DFT results

formula & functional & remark & work function φ [eV] \\
\hline
Cu(100) with 25% of its top-layer atoms replaced by Mg & PBEsol & the added element's arrangement is assumed & 4.0 \\